DFT results

Q: What does PET-MAD-S 1.6 (machine-learned potential) give for Nb2AsP [Cm]?
A: The formation energy is -0.95 eV/atom.

Q: What does SevenNet-l3i5 (machine-learned potential) give for Ba6SnGeO2 [P4/mmm] (superlattice with a 1 + 1 repeat)?
A: The formation energy is -1.36 eV/atom.

Task: estimate the PBEsol+DMFT result for Ta2NbMo3 [R-3m].
Answer: largest lasting moment of a d shell in the paramagnet 0.043 μB, largest instantaneous moment of a d shell 1.753 μB and mass enhancement of the quasiparticles 1.065

Q: What does PET-OMat-S (machine-learned potential) give for PtMn2Ni2 [P4/m] (1 + 1 superlattice)?
A: The shear modulus (Hill average) is 67.98 GPa, the Young's modulus (Hill average) is 177.4 GPa, the Poisson's ratio (Hill average) is 0.305, the longitudinal speed of sound in a polycrystal is 4.724 km/s, the transverse speed of sound in a polycrystal is 2.504 km/s and the elastic Debye temperature is 354.9 K.

Q: What does HSE06 give for Cs2BiSbS4 [P3m1] (superlattice with a 3 + 3 repeat)?
A: The formation energy is -0.71 eV/atom.

Q: What does PET-OMAD-S (machine-learned potential) give for Ga2SnBi2 [I4/mmm]?
A: The formation energy is 0.08 eV/atom.

Q: What does RPA@r2SCAN give for WB2 [R-3m]?
A: The formation energy is -0.34 eV/atom.

Q: What does PBEsol give for MoAs [I4_1md]?
A: The calculated band gap is 0.00 eV.

Q: What does r2SCAN give for Co2PtPdSi2 [P-4m2]?
A: The density of states within about 0.4 eV of the Fermi level is 0.554 states/eV per atom.

Task: estimate the SevenNet-l3i5 (machine-learned potential) result for IrCo2Ni2 [P4/n] (superlattice with a 2 + 2 repeat).
Answer: formation energy -0.03 eV/atom

Task: estimate the MS-PBEl result for ZrS2 [Fm-3m].
Answer: volume 20.6 Å³/atom

Q: What does MS-B86bl give for LaAuCuGaSn [P4/nmm] (1 + 1 superlattice) (remark: doubtful: it includes the strain energy of another functional's geometry)?
A: The formation energy is -0.64 eV/atom.

Task: estimate the MS2 result for W2Pt2AlCu [P4mm] (1 + 1 superlattice) (remark: doubtful: it includes the strain energy of another functional's geometry).
Answer: formation energy -0.27 eV/atom

Q: What does HSE06 give for CaZnBiH [P3m1]?
A: The formation energy is -0.48 eV/atom.

Q: What does PBEsol give for MgCu2SnTe4 [P-42m]?
A: The volume is 29.3 Å³/atom.

Q: What does N12 give for Mo2RhCo [I4/mmm]?
A: The calculated band gap is 0.00 eV.